phosphorus pentachloride (PCl5) in P4/n; HSE06+D3; calculated band gap 3.3 eV
Si: the Si(001) surface with 4 O and 1 H added, structure ec4d06; PBEsol; energy relative to the initial configuration -7.04 eV
Zr2Ti5N8 in C2/m; DFT (r2SCAN); atomisation energy per atom 6.70 eV per atom; DOS at EF 0.25 per eV per atom
Th2N2Te in I4/mmm; DFT (r2SCAN); crystallographic density Dx 9.28 g/cm³; atomisation energy per atom 6.83 eV per atom; vs experiment: density 9.44 g/cm³ (U2N2Sb type, X-ray density, X-ray diffraction)
CsCuH2S2 in P21/c; hybrid DFT (HSE06); calculated minimum direct energy gap 4.26 eV
K2NaAlP2 in Ibam; DFT (r2SCAN); net magnetic moment μ 0.0 μB/atom
SrIr2Si2 in I4/mmm; DFT (r2SCAN); net magnetic moment μ 0.0 μB/atom
Tl3OBr in P63/mmc; hybrid DFT (HSE06); calculated band gap 1.9 eV